Computed values

Task: estimate the DFT (r2SCAN) result for an O atom (bonded to 1 In and 2 Ga; 3.83 Å from the defect) (the lower in coupling of 2 such) at an O vacancy holding one H (charge +1; as H on metal; the missing O was bonded to 1 In, 1 Ga and 1 Zn; nearest metals Ga at 1.8 Å, In at 2.1 Å, Zn at 2.3 Å, Ga at 3.1 Å and In at 3.7 Å) in amorphous In-Ga-Zn-O (In:Ga:Zn = 3:2:1) (remark: such values missed their lab check; a learned potential made the glass).
Answer: ¹⁷O QCC (C_Q) 5.10 MHz and quadrupolar asymmetry 0.18

Q: What does DFT (r2SCAN) give for an O atom (bonded to 1 In, 1 Ga and 1 Zn; 3.22 Å from the defect) at an O vacancy (charge +2; the missing O was bonded to 1 In and 3 Zn; nearest metals Zn at 1.9 Å, Zn at 2.4 Å, Zn at 2.4 Å, In at 2.6 Å and Zn at 3.1 Å) in amorphous In-Ga-Zn-O (In:Ga:Zn = 2:1:2) (remark: such values missed their lab check; a learned potential made the glass)?
A: The ¹⁷O QCC (C_Q) is 4.81 MHz and the quadrupolar asymmetry is 0.68.

Q: What does DFT (r2SCAN) give for an O atom (bonded to 1 Ga and 3 Zn; 3.14 Å from the defect) at an O vacancy (charge +2; the missing O was bonded to 1 In, 1 Ga and 1 Zn; nearest metals Ga at 1.8 Å, Zn at 2.1 Å, In at 2.4 Å, Zn at 3.3 Å and In at 3.4 Å) in amorphous In-Ga-Zn oxide (In:Ga:Zn = 5:1:3) (remark: such values missed their lab check; a learned potential made the glass)?
A: The ¹⁷O QCC (C_Q) is -3.53 MHz and the quadrupolar asymmetry is 0.58.

Q: What does HSE06 on r²SCAN geometries give for an O atom (bonded to 3 Ga; 3.46 Å from the defect) at an O vacancy holding one H (charge -1; as H on metal; the missing O was bonded to 1 In and 2 Ga; nearest metals Ga at 2.0 Å, Ga at 2.2 Å, In at 2.3 Å, In at 2.8 Å and In at 3.5 Å) in a-In-Ga-O (cation ratio In:Ga = 1:1) (remark: such values missed their lab check; a learned potential made the glass; metals trap two of the electrons, and in HSE06 such forms are almost never as stable as charge +1; includes a lasting rearrangement of the glass)?
A: The ¹⁷O QCC (C_Q) is 4.33 MHz.

Q: What does LAK on r²SCAN geometries give for an O atom (bonded to 2 In and 1 Ga; 2.92 Å from the defect) at an O vacancy holding one H (charge +1; as H on metal; the missing O was bonded to 2 In and 2 Ga; nearest metals Ga at 1.8 Å, Ga at 2.6 Å, In at 2.7 Å, Ga at 3.5 Å and Ga at 3.5 Å) in a-In-Ga-O (cation ratio In:Ga = 2:1) (remark: such values missed their lab check; a learned potential made the glass; includes a lasting rearrangement of the glass)?
A: The ¹⁷O QCC (C_Q) is 4.97 MHz.

Task: estimate the r²SCAN with semicore states result for an O atom (bonded to 2 Ga and 1 Zn at 1.84 to 2.11 Å) in amorphous Ga-Zn oxide (Ga:Zn = 5:1) (defect-free, quenched sample 7) (remark: such values missed their lab check; a learned potential made the glass).
Answer: ¹⁷O QCC (C_Q) 5.03 MHz

Task: estimate the HSE06 on r²SCAN geometries result for an O atom (of a hydroxyl; neighbours In at 2.18 Å (which has 6 O), In at 2.19 Å (6 O); H at 0.967 Å; 0.97 Å from the defect) at an O vacancy holding two H (charge +2; as one H on metal and a hydroxyl; the missing O was bonded to 1 Ga and 2 Zn; nearest metals Ga at 1.9 Å, Zn at 2.0 Å, Zn at 2.5 Å, Ga at 3.3 Å and Zn at 3.4 Å) in amorphous In-Ga-Zn-O (In:Ga:Zn = 1:1:2) (remark: such values missed their lab check; a learned potential made the glass).
Answer: ¹⁷O QCC (C_Q) -6.86 MHz and quadrupolar asymmetry 0.70

Task: estimate the LAK on r²SCAN geometries result for an O atom (bonded to 1 In and 2 Ga; 2.86 Å from the defect) at interstitial H (charge -1; as a hydroxyl; nearest metals Ga at 2.5 Å, In at 2.6 Å, In at 2.7 Å, In at 3.0 Å and In at 3.2 Å) in amorphous In-Ga-Zn-O (In:Ga:Zn = 2:3:1) (remark: such values missed their lab check; a learned potential made the glass; it may ionize in a larger cell; metals trap two of the electrons, and in HSE06 such forms are almost never as stable as charge +1).
Answer: ¹⁷O QCC (C_Q) 5.00 MHz

Q: What does LAK on r²SCAN geometries give for an O atom (bonded to 2 In and 1 Zn; 1.64 Å from the defect) at interstitial H (charge +1; as a hydroxyl; nearest metals In at 2.5 Å, In at 2.6 Å, In at 2.7 Å, In at 2.8 Å and Zn at 2.9 Å) in a-In-Zn-O (cation ratio In:Zn = 5:1) (remark: such values missed their lab check; a learned potential made the glass; the sign means little, as η is near 1)?
A: The ¹⁷O QCC (C_Q) is 2.92 MHz.

Task: estimate the LAK on r²SCAN geometries result for an O atom (of a hydroxyl; neighbours Zn at 2.06 Å (which has 4 O), In at 2.28 Å (5 O), In at 2.38 Å (5 O); H at 0.981 Å; 0.98 Å from the defect) at interstitial H (charge +1; as a hydroxyl; nearest metals Zn at 2.4 Å, In at 2.7 Å, In at 2.7 Å, Zn at 2.9 Å and Zn at 3.0 Å) in amorphous In-Ga-Zn oxide (In:Ga:Zn = 2:1:3) (remark: such values missed their lab check; a learned potential made the glass).
Answer: ¹⁷O QCC (C_Q) -6.01 MHz and quadrupolar asymmetry 0.48

Q: What does LAK on r²SCAN geometries give for an O atom (bonded to 1 In, 2 Ga and 1 Zn at 1.84 to 2.24 Å) in amorphous In-Ga-Zn-O (In:Ga:Zn = 1:4:1) (defect-free, quenched sample 4) (remark: such values missed their lab check; a learned potential made the glass)?
A: The ¹⁷O QCC (C_Q) is 2.83 MHz.

Q: What does LAK on r²SCAN geometries give for an O atom (bonded to 1 In and 2 Ga at 1.83 to 2.08 Å) in a-In-Ga-O (cation ratio In:Ga = 1:2) (defect-free, quenched sample 4) (remark: such values missed their lab check; a learned potential made the glass)?
A: The ¹⁷O QCC (C_Q) is 5.31 MHz.

Task: estimate the LAK on r²SCAN geometries result for an O atom (bonded to 2 In, 1 Ga and 1 Zn; 3.00 Å from the defect) at an O vacancy holding two H (charge +2; as one H on metal and a hydroxyl; the missing O was bonded to 1 In, 2 Ga and 1 Zn; nearest metals Ga at 1.7 Å, Zn at 2.0 Å, In at 2.2 Å, Ga at 2.9 Å and In at 3.8 Å) in amorphous In-Ga-Zn-O (In:Ga:Zn = 2:1:1) (remark: such values missed their lab check; a learned potential made the glass; the sign means little, as η is near 1).
Answer: ¹⁷O QCC (C_Q) -2.46 MHz

Task: estimate the HSE06 on r²SCAN geometries result for an O atom (bonded to 3 In and 1 Zn; 2.44 Å from the defect) at an O vacancy (charge 0; the missing O was bonded to 1 In and 3 Zn; nearest metals Zn at 1.5 Å, Zn at 1.7 Å, Zn at 1.8 Å, In at 2.8 Å and In at 2.9 Å) in a-In-Zn-O (cation ratio In:Zn = 1:2) (remark: such values missed their lab check; a learned potential made the glass; the sign means little, as η is near 1).
Answer: ¹⁷O QCC (C_Q) 2.93 MHz

Task: estimate the LAK on r²SCAN geometries result for an O atom (bonded to 1 In, 1 Ga and 1 Zn; to 1 In, 1 Ga and 2 Zn without the defect; 3.92 Å from the defect) at interstitial H (charge -1; as a hydroxyl; nearest metals Zn at 2.3 Å, Zn at 2.4 Å, Ga at 2.6 Å, Zn at 2.8 Å and Ga at 3.1 Å) in amorphous In-Ga-Zn-O (In:Ga:Zn = 1:2:1) (remark: such values missed their lab check; a learned potential made the glass; metals trap two of the electrons, and in HSE06 such forms are almost never as stable as charge +1).
Answer: ¹⁷O QCC (C_Q) 4.14 MHz

Q: What does DFT (r2SCAN) give for an O atom (bonded to 3 Ga; 2.90 Å from the defect) at an O vacancy holding one H (charge +1; as H on metal; the missing O was bonded to 4 Ga; nearest metals Ga at 1.9 Å, Ga at 2.2 Å, Ga at 2.3 Å, Ga at 2.5 Å and Ga at 3.3 Å) in amorphous In-Ga oxide (In:Ga = 1:5) (remark: such values missed their lab check; a learned potential made the glass)?
A: The ¹⁷O QCC (C_Q) is 5.59 MHz and the quadrupolar asymmetry is 0.58.

Q: What does HSE06 on r²SCAN geometries give for an O atom (bonded to 4 In; 2.98 Å from the defect) at an O vacancy with one H 2.5 Å away (charge -1; as H on metal; the missing O was bonded to 3 In; the metals nearest to the vacant site are In at 1.7 Å, In at 2.0 Å, In at 2.5 Å, In at 3.3 Å and In at 4.0 Å) in amorphous In2O3 (remark: such values missed their lab check; a learned potential made the glass; it may ionize in a larger cell; metals trap two of the electrons, and in HSE06 such forms are almost never as stable as charge +1)?
A: The ¹⁷O QCC (C_Q) is 1.99 MHz.

Task: estimate the r²SCAN with semicore states result for an O atom (bonded to 3 In and 1 Zn at 2.02 to 2.26 Å) in amorphous In-Ga-Zn-O (In:Ga:Zn = 3:1:1) (defect-free, quenched sample 7) (remark: such values missed their lab check; a learned potential made the glass).
Answer: ¹⁷O QCC (C_Q) 2.15 MHz

Task: estimate the LAK on r²SCAN geometries result for an O atom (bonded to 2 Ga at 1.81 to 1.82 Å) in amorphous In-Ga-Zn-O (In:Ga:Zn = 1:3:2) (defect-free, quenched sample 8) (remark: such values missed their lab check; a learned potential made the glass).
Answer: ¹⁷O QCC (C_Q) -4.47 MHz

Task: estimate the HSE06 on r²SCAN geometries result for an O atom (bonded to 4 Zn; 3.17 Å from the defect) at interstitial H (charge -1; as a hydroxyl; nearest metals Zn at 2.5 Å, Ga at 2.5 Å, Zn at 2.6 Å, Zn at 2.7 Å and Zn at 3.0 Å) in a-Ga-Zn-O (cation ratio Ga:Zn = 1:2) (remark: such values missed their lab check; a learned potential made the glass; metals trap two of the electrons, and in HSE06 such forms are almost never as stable as charge +1; includes a lasting rearrangement of the glass).
Answer: ¹⁷O QCC (C_Q) 1.91 MHz

Task: estimate the LAK on r²SCAN geometries result for an O atom (bonded to 3 Ga at 1.84 to 1.98 Å) (the lower in coupling of 2 such) in Ga₂O₃ in the amorphous phase (defect-free, quenched sample 5) (remark: such values missed their lab check; a learned potential made the glass).
Answer: ¹⁷O QCC (C_Q) 4.52 MHz

Q: What does LAK on r²SCAN geometries give for an O atom (bonded to 1 In and 3 Zn; 3.06 Å from the defect) at interstitial H (charge +1; as a hydroxyl; nearest metals Zn at 2.3 Å, Zn at 2.3 Å, Zn at 2.6 Å, In at 2.6 Å and In at 2.8 Å) in a-In-Zn-O (cation ratio In:Zn = 1:1) (remark: such values missed their lab check; a learned potential made the glass)?
A: The ¹⁷O QCC (C_Q) is 3.45 MHz.

Q: What does LAK on r²SCAN geometries give for an O atom (bonded to 3 In and 1 Zn; 3.02 Å from the defect) at an O vacancy holding one H (charge +1; as H on metal; the missing O was bonded to 3 In and 1 Zn; nearest metals In at 2.2 Å, In at 2.3 Å, Zn at 2.7 Å, In at 2.7 Å and Zn at 3.6 Å) in amorphous In-Ga-Zn oxide (In:Ga:Zn = 10:1:1) (remark: such values missed their lab check; a learned potential made the glass)?
A: The ¹⁷O QCC (C_Q) is -2.89 MHz.

Q: What does DFT (r2SCAN) give for an O atom (bonded to 4 Zn; 3.81 Å from the defect) at an O vacancy (charge +2; the missing O was bonded to 1 Ga and 3 Zn; nearest metals Zn at 1.8 Å, Zn at 2.1 Å, Zn at 2.3 Å, Ga at 2.5 Å and Zn at 3.2 Å) in a-Ga-Zn-O (cation ratio Ga:Zn = 1:5) (remark: such values missed their lab check; a learned potential made the glass)?
A: The ¹⁷O QCC (C_Q) is 3.14 MHz and the quadrupolar asymmetry is 0.19.

Q: What does HSE06 on r²SCAN geometries give for an O atom (bonded to 2 In and 2 Zn; 3.12 Å from the defect) at an O vacancy holding one H (charge -1; as H on metal; the missing O was bonded to 1 In and 3 Zn; nearest metals Zn at 1.8 Å, Zn at 2.0 Å, Zn at 2.2 Å, In at 2.7 Å and Zn at 3.0 Å) in a-In-Zn-O (cation ratio In:Zn = 1:5) (remark: such values missed their lab check; a learned potential made the glass; it may ionize in a larger cell; metals trap two of the electrons, and in HSE06 such forms are almost never as stable as charge +1; includes a lasting rearrangement of the glass)?
A: The ¹⁷O QCC (C_Q) is 2.47 MHz.

Q: What does HSE06 on r²SCAN geometries give for an O atom (bonded to 4 In; 3.59 Å from the defect) at an O vacancy holding two H (charge +2; as one H on metal and a hydroxyl; the missing O was bonded to 3 In and 1 Ga; nearest metals Ga at 2.0 Å, In at 2.1 Å, In at 2.2 Å, In at 2.4 Å and In at 3.6 Å) in a-In-Ga-O (cation ratio In:Ga = 3:1) (remark: such values missed their lab check; a learned potential made the glass; the sign means little, as η is near 1)?
A: The ¹⁷O QCC (C_Q) is 2.71 MHz.

Task: estimate the LAK on r²SCAN geometries result for an O atom (bonded to 4 Zn; 3.53 Å from the defect) at an O vacancy holding one H (charge -1; as H on metal; the missing O was bonded to 1 Ga and 2 Zn; nearest metals Ga at 1.6 Å, Zn at 1.7 Å, Zn at 2.3 Å, Zn at 3.1 Å and Zn at 3.2 Å) in amorphous In-Ga-Zn-O (In:Ga:Zn = 1:1:4) (remark: such values missed their lab check; a learned potential made the glass; metals trap two of the electrons, and in HSE06 such forms are almost never as stable as charge +1).
Answer: ¹⁷O QCC (C_Q) 0.63 MHz

Q: What does LAK on r²SCAN geometries give for an O atom (bonded to 2 Ga and 1 Zn; 3.53 Å from the defect) at interstitial H (charge -1; as H on metal; nearest metals Zn at 1.7 Å, Ga at 1.9 Å, Ga at 2.8 Å, In at 2.8 Å and Zn at 2.9 Å) in amorphous In-Ga-Zn-O (In:Ga:Zn = 1:3:6) (remark: such values missed their lab check; a learned potential made the glass; usually not the lowest form at this charge)?
A: The ¹⁷O QCC (C_Q) is 4.84 MHz.

Task: estimate the DFT (r2SCAN) result for an O atom (bonded to 2 Ga and 1 Zn; 3.52 Å from the defect) at interstitial H (charge +1; as a hydroxyl; nearest metals Ga at 2.3 Å, Ga at 2.4 Å, Ga at 2.6 Å, Zn at 2.6 Å and Zn at 3.0 Å) in a-Ga-Zn-O (cation ratio Ga:Zn = 2:1) (remark: such values missed their lab check; a learned potential made the glass).
Answer: ¹⁷O QCC (C_Q) 6.01 MHz and quadrupolar asymmetry 0.31

Q: What does DFT (r2SCAN) give for an O atom (bonded to 4 In; 3.28 Å from the defect) at an O vacancy (charge +2; the missing O was bonded to 4 In; nearest metals In at 2.1 Å, In at 2.3 Å, In at 2.5 Å, In at 2.6 Å and In at 3.3 Å) in a-In-Zn-O (cation ratio In:Zn = 2:1) (remark: such values missed their lab check; a learned potential made the glass)?
A: The ¹⁷O QCC (C_Q) is 2.21 MHz and the quadrupolar asymmetry is 0.45.

Q: What does DFT (r2SCAN) give for an O atom (bonded to 2 In and 2 Zn; 3.67 Å from the defect) at an O vacancy holding one H (charge -1; as H on metal; the missing O was bonded to 2 In and 2 Zn; nearest metals Zn at 1.8 Å, In at 1.9 Å, In at 1.9 Å, Zn at 2.5 Å and Zn at 3.1 Å) in amorphous In-Ga-Zn-O (In:Ga:Zn = 5:1:6) (remark: such values missed their lab check; a learned potential made the glass; the structure isn't a minimum in HSE06; metals trap two of the electrons, and in HSE06 such forms are almost never as stable as charge +1)?
A: The ¹⁷O QCC (C_Q) is 2.97 MHz and the quadrupolar asymmetry is 0.71.

Task: estimate the LAK on r²SCAN geometries result for an O atom (bonded to 4 Zn at 1.96 to 2.08 Å) in a-In-Zn-O (cation ratio In:Zn = 1:3) (defect-free, quenched sample 6) (remark: such values missed their lab check; a learned potential made the glass).
Answer: ¹⁷O QCC (C_Q) 1.73 MHz